{"compound": "Y3Lu3Ru4Ni2", "space_group": "I4/mmm", "method": "vdW-DF2", "remark": "doubtful: it includes the strain energy of another functional's geometry", "energy of mixing from Y3Ru2Ni and Lu3Ru2Ni in the P4/mmm structure [meV/atom]": 3.426}
{"compound": "LaRhPdSi2", "space_group": "I-4m2", "method": "TM", "density of states within about 0.4 eV of the Fermi level [states/eV per atom]": 0.725}
{"compound": "FeRh2Al3", "space_group": "P4/mmm", "system": "neutral Rh-site vacancy, 24-atom cell, from the pure elements", "method": "PBEsol", "formation energy [eV]": 2.4}
{"compound": "(010) La2YScO6 surface", "space_group": "P2_1/c", "system": "8.9 Å film", "method": "PBEsol", "ionization potential [eV]": 5.4}
{"compound": "Pd4NiIn5", "space_group": "P4/mmm", "method": "PBEsol", "volume [Å³/atom]": 17}
{"compound": "(110) MoCu5 surface", "space_group": "P4/mmm", "system": "7.2 Å film", "method": "MACE-MPA-0 (machine-learned potential)", "surface energy [J/m2]": 1.6}
{"compound": "MoPd3", "space_group": "I4/mmm", "method": "MEAM (force field)", "bulk modulus [GPa]": 214}
{"compound": "cadmium silicon diphosphide", "space_group": "I-42d", "system": "substitutional B on the Si site, 6.25% B", "method": "r²SCAN", "lattice constant a [Å]": 5.681, "lattice constant c [Å]": 10.40, "mean distance from the doped site to its 4 nearest neighbours [Å]": 2.027, "change in volume per atom [%]": -1.252}
{"compound": "(100) BaLaNO surface", "space_group": "Pca2_1", "system": "11.1 Å film", "method": "HSE06", "electron affinity [eV]": 1.0}
{"compound": "CdHgZnS3", "space_group": "P21", "system": "(100) surface, 6.0 Å film", "method": "LDA", "remark": "doubtful: it includes the strain energy of another functional's geometry", "surface energy [J/m2]": 0.5}
{"compound": "Ag2Hg6BiSbO12", "space_group": "R-3", "method": "r²SCAN", "density [g/cm³]": 9.274, "mean distance to the nearest neighbour [Å]": 2.086, "lattice constant a [Å]": 9.753, "lattice constant c [Å]": 12.66, "mean distance from Sb to its 6 nearest neighbours [Å]": 2.006, "mean distance from Bi to its 6 nearest neighbours [Å]": 2.118}
{"compound": "TaMn4Ga", "space_group": "F-43m", "method": "LDA", "density of states within about 0.4 eV of the Fermi level [states/eV per atom]": 1.301, "spin polarisation near the Fermi level [%]": 17.34, "largest spin moment on one atom [μB]": 0.490}
{"compound": "(010) TaAu5 surface", "space_group": "Amm2", "system": "8.4 Å film", "method": "LDA", "remark": "doubtful: the cells may differ in a second way, such as a distortion that only some of them made, so their differences needn't come from the stated change", "work function [eV]": 5.1}
{"compound": "SrAs", "space_group": "Immm", "system": "(100) surface, 9.1 Å film", "method": "r²SCAN", "calculated band gap [eV]": 0.4}
{"compound": "Ca2Mg3Ir", "space_group": "P6_3/mmc", "method": "PBEsol", "elastic constant C33 [GPa]": 101.5, "elastic constant C44 [GPa]": 28.65, "Poisson's ratio (Hill average)": 0.300, "longitudinal speed of sound in a polycrystal [km/s]": 4.416, "transverse speed of sound in a polycrystal [km/s]": 2.361, "elastic Debye temperature [K]": 277.2}
{"compound": "dysprosium orthoniobate", "space_group": "C2/c", "method": "optPBE-vdW", "largest spin moment on one atom [μB]": 4.840}